Computed values

rhombohedral Nb₄GaC₂ (R3̄m) by DFT (PBEsol) (remark: without LO-TO splitting) -> highest Γ-point phonon frequency 648 cm^-1